First-principles data

With HSE06 on r2SCAN geometries, we obtain for an O atom (bonded to 1 In and 2 Zn; 3.50 Å from the defect) at an O vacancy (charge +2; the missing O was bonded to 2 In and 1 Zn; nearest metals Zn at 2.0 Å, In at 2.1 Å, In at 2.3 Å, Zn at 2.7 Å and Zn at 3.1 Å) in amorphous InGaZnO4 (remark: such values missed their lab check; a learned potential made the glass) a ¹⁷O quadrupole coupling constant (C_Q) of 4.57 MHz.